Computed values

formula  functional  remark  result
amorphous Hf71Al24Y5 oxide  r²SCAN with HSE06's shift  a learned potential made the glass  calculated Tauc gap 5.65 eV; refractive index at 633 nm 2.022
amorphous Co79B21 alloy (at.%)  DFT-r2SCAN  a learned potential made the glass  density 8.355 g/cm³; mean coordination 12.2; mean bond length 2.396 Å; formation energy 0.0334 eV/atom
amorphous Ge40Sb14Si6Se20.4S19.6  r²SCAN+D3  a learned potential made the glass  formation energy -0.113 eV/atom
a-Si0.87Al0.08B0.05O0.85N0.724  r²SCAN with HSE06's shift  a learned potential made the glass  calculated Tauc gap 5.11 eV; refractive index at 633 nm 1.753
a-(HfO2)0.684(Nb2O5)0.151(Al2O3)0.092(La2O3)0.072  r²SCAN with HSE06's shift  a learned potential made the glass  calculated Tauc gap 4.66 eV; refractive index at 633 nm 2.058
a-(HfO2)0.81(MgO)0.164(La2O3)0.026  r²SCAN+rVV10  a learned potential made the glass  density 8.596 g/cm³; Young's modulus 142 GPa; mean coordination of the cations 6.21; mean bond length 2.130 Å; formation energy -3.65 eV/atom
a-(Al2O3)0.25(MgO)0.412(HfO2)0.338  DFT-r2SCAN  a learned potential made the glass  static dielectric constant 12.6
a-Ge14Sb23Se63 (at.%)  r²SCAN with HSE06's shift  a learned potential made the glass; this method failed a lab check: Tauc gap, between like materials  calculated Tauc gap 1.64 eV
amorphous Si52B28Ba10Ge10 oxide  DFT-r2SCAN  a learned potential made the glass  static dielectric constant 5.21
amorphous Sb25As5Te45S25  r²SCAN with HSE06's shift  a learned potential made the glass  refractive index at 1550 nm 4.392
a-(SnO2)0.496(In2O3)0.195(Al2O3)0.18(Ga2O3)0.128  r²SCAN+rVV10  a learned potential made the glass  density 5.839 g/cm³; Young's modulus 129 GPa; mean coordination of the cations 5.34; mean bond length 2.013 Å; formation energy -2.14 eV/atom
a-(Al2O3)0.74(Y2O3)0.26  r²SCAN+rVV10  a learned potential made the glass  density 3.845 g/cm³; Young's modulus 139 GPa; mean coordination of the cations 5.09; mean bond length 1.980 Å; formation energy -3.40 eV/atom
amorphous Ta40La31Hf29 oxide  r²SCAN+rVV10  a learned potential made the glass  density 7.900 g/cm³; Young's modulus 108 GPa; mean coordination of the cations 6.50; mean bond length 2.208 Å; formation energy -3.49 eV/atom
amorphous Fe79B13P8 alloy (at.%)  DFT-r2SCAN  a learned potential made the glass  density 7.220 g/cm³; mean coordination 12.1; mean bond length 2.503 Å; formation energy -0.0251 eV/atom
amorphous Bi57Te43 oxide  r²SCAN+rVV10  a learned potential made the glass  density 7.179 g/cm³; Young's modulus 38.9 GPa; mean coordination of the cations 4.77; mean bond length 2.194 Å; formation energy -1.23 eV/atom
a-(Ta2O5)0.333(TiO2)0.667  r²SCAN with HSE06's shift  a learned potential made the glass  calculated Tauc gap 4.16 eV; refractive index at 633 nm 2.276